Q: What does r²SCAN give for NiAs-type NiBi (P63/mmc)?
A: The cell length a is 4.123 Å, the cell parameter along the c axis is 5.231 Å, the calculated density is 11.55 g/cm³, the average nearest-neighbor distance ⟨dNN⟩ is 2.666 Å and the mean separation ⟨d⟩ between bismuth and its 6 closest neighbors is 2.716 Å.
In the lab, NiBi (P63/mmc) shows a = 4.07, c = 5.34 Å (NiAs type, 55 at% Ni).